First-principles data

| Compound | System | Method | Remark | ΔBE(Hf 4f7/2) vs. the substrate peak [eV] |
|---|---|---|---|---|
| fluorinated monoclinic HfO2(-111) with a surface F density of 18.3 × 10¹⁴ cm⁻² | Hf atom (in HfI3; bonded to 3 I, and to 3 F of the surface) of reacted HfI4 (split into HfI3 (on F) and I (on Hf)), coverage = 0.76/nm2 | PBEsol ΔSCF on r²SCAN+rVV10 geometries | its lab check passed, but had no case like this; the surface is metastable, as it has a lower form; other products may be lower; less sure for a transition metal in a compound | -0.62 |